First-principles data

With rev-vdW-DF2, we obtain for Mo(CH<sub>2</sub>CHCHCH<sub>2</sub>)(CH<sub>2</sub>CHCHCH) adsorbed on the Mo (110) facet a shortest Mo(adsorbate)–Mo(surface) bond length of 2.37 Å, a shortest adsorbate-to-substrate C–Mo bond distance of 2.19 Å, a shortest adsorbate-to-substrate H–Mo bond distance of 2.11 Å, a largest C-C bond length inside the adsorbate of 1.51 Å, a C-H bond length of the adsorbed species of 1.14 Å and a largest Mo-C bond length inside the adsorbate of 2.44 Å.

Calculations on MoO<sub>2</sub>(NH)Br bound to the (001) face of β-Mo<sub>2</sub>N terminated by both molybdenum and nitrogen with rev-vdW-DF2 (remark: the program warned about an electronic state) yield a shortest Mo(adsorbate)–Mo(surface) bond length of 2.72 Å, a shortest adsorbate-to-substrate Br–Mo bond distance of 2.61 Å, a shortest adsorbate-to-substrate N–Mo bond distance of 1.96 Å, a shortest adsorbate-to-substrate O–Mo bond distance of 1.92 Å, a Mo-Br bond length of the adsorbed species of 2.77 Å and a Mo-N bond length of the adsorbed species of 1.98 Å.